formula & symmetry & case & theory & remark & result \\
\hline
monoclinic PtPd2Ag6 & C2/m, #12 & (100) face, 16.9 Å film & PBEsol & - & density of states within about 0.2 eV of the Fermi level 0.324 states/eV per atom \\
rhombohedral MgZr3 & R-3m, #166 & - & r2SCAN & - & volume 23.4 Å³/atom \\
monoclinic Ca6Zn5Ga & C2/m, #12 & Mg-on-Zn substitution (MgZn) (site 2 of 3), 1 in 15 & r2SCAN & - & lattice constant a 5.152 Å; lattice constant b 15.47 Å; lattice constant c 7.431 Å; mean distance from the doped site to its 8 nearest neighbours 3.281 Å; change in volume per atom 1.399 % \\
monoclinic Cd3HgZn2Se6 & Cm, #8 & neutral Se vacancy (VSe) (next to 2 Cd and 2 Zn), 36-atom cell, from the pure elements & rMS-RPBEl & doubtful: it includes the strain energy of another functional's geometry & formation energy 2.33 eV \\
tetragonal IrPt & P4/nmm, #129 & - & HSE06 & doubtful: the average over energy may be far from the value at the Fermi level itself, and can even change the other way & density of states within about 0.4 eV of the Fermi level 0.795 states/eV per atom \\
trigonal SnGe5 & P3m1, #156 & neutral Ge antisite on the Sn site (GeSn) (site 1 of 2), 48-atom cell, Sn-rich & r²SCAN+rVV10+SOC & - & formation energy -0.24 eV \\
orthorhombic Ca3Zn4 & Immm, #71 & (010) face, 4.4 Å film & HSE06 & - & work function 2.98 eV \\
orthorhombic La3Rh2Ag2Ge4 & Immm, #71 & Pt-on-Ag substitution (PtAg), 1 in 6 & r2SCAN & - & density of states within about 0.4 eV of the Fermi level 0.585 states/eV per atom \\
ZrSc3N4 & Pm-3m & neutral N vacancy (next to 4 Sc and 2 Zr), 32-atom cell, from the pure elements & PBEsol & - & formation energy 4.14 eV \\
cubic Fr2NaFeCl6 & Fm-3m, #225 & - & PBEsol & - & volume 27.6 Å³/atom \\
Cd3SSe2 & Cc & - & r²SCAN+D3(BJ)-ATM+SOC & - & volume 27.3 Å³/atom \\
rhombohedral Au3In3Sb & R-3, #148 & - & MACE-MPA-0 (machine-learned potential) & - & lowest optical phonon at the zone centre (negative if imaginary) 25.42 cm⁻¹ \\
trigonal Pt2PTe3 & P-3m1, #164 & - & HSE12 & - & calculated band gap 0.00 eV \\
tetragonal V3Cr2Ru & P4/mmm, #123 & (110) face, 4.1 Å film & HSE06 & - & density of states within about 0.2 eV of the Fermi level 0.939 states/eV per atom \\
tetragonal Au2AgAl & P4/mmm, #123 & (110) face, 6.6 Å film & r²SCAN+D3(BJ) & - & surface energy 1.28 J/m2 \\
tetragonal Ga4NAs2Sb & I-42m, #121 & - & PET-OMat-S+D3(BJ) (machine-learned potential) & - & shear modulus (Hill average) 45.35 GPa; Young's modulus (Hill average) 114.0 GPa; elastic constant C11 123.5 GPa; elastic constant C12 55.30 GPa; elastic constant C13 58.80 GPa; elastic constant C33 111.9 GPa \\
Cd2Hg3Zn3S8 & P-4 & Bi substituting for Cd (site 1 of 2), 1 in 4 & HSE06 & - & calculated widest gap near the Fermi level 1.481 eV; calculated gap between filled and empty levels 0.000 eV \\
cubic TiMo2Al & F-43m, #216 & - & PET-OMat-S (machine-learned potential) & - & lowest optical phonon at the zone centre (negative if imaginary) 166.4 cm⁻¹ \\
SrTcO3 & - & (110) film, about 10 Å thick (on the ordered crystal's own axes), with Se for the outermost O & HSE06 & - & calculated smallest direct gap 1.247 eV \\
Hf2Mo2C3 & P-1 & neutral Hf interstitial, 35-atom cell, from the pure elements & HSE06 & doubtful: it includes the strain energy of another functional's geometry & formation energy 6.95 eV \\
orthorhombic Ga3NAsSb & Imm2, #44 & (100) face, 5.6 Å film & HSE06 & - & calculated band gap 0.31 eV \\
β-MoB2 & R-3m & Zn substituting for Mo, 1 in 8 & PBEsol & - & density of states within about 0.4 eV of the Fermi level 0.237 states/eV per atom \\
tetragonal Zr7TaHg8 & I4/mmm, #139 & middle pair & r²SCAN+rVV10 & doubtful: it includes the strain energy of another functional's geometry & interaction energy of the pair (negative for attraction) -0.046 eV \\
tetragonal Ti2MnIr2CoAl2 & P-4m2, #115 & Zn-on-Mn substitution (ZnMn), 1 in 4 & BEEF-vdW & doubtful & density of states within about 0.4 eV of the Fermi level 0.429 states/eV per atom; spin polarisation near the Fermi level 58.94 %; net spin moment of the cell 1.102 μB; largest spin moment on one atom 1.814 μB \\